{"formula": "Rh4CoNi4 (100) surface", "sg": "I4/mmm", "case": "slab thickness = 7.6 Å", "xc": "PBEsol", "work function [eV]": 4.74}